compound; case; theory; remark; result
180°-twisted (antiparallel) SnS2 bilayer whose stacking slides from AbC AcB to AbC BaC; strain: -2% biaxial, stacking order: bottom → top, anions: uppercase; rev-vdW-DF2; "not checked against measurements; this method probably binds layers somewhat too strongly"; "interlayer BE 17.17 meV/Å²; energy barrier for interlayer sliding 16.68 meV per unit cell; lateral sliding barrier divided by the in-plane cell area 1.484 meV/Å²"
6-layer WS2 nanosheet in an AbA-BcB-CaC-AbA-BcB-CaC arrangement; stacking order: bottom → top, anions: uppercase; optB86b-vdW; "not checked against measurements; this method probably binds layers somewhat too strongly"; interlayer binding energy per van der Waals gap 25.14 meV/Å²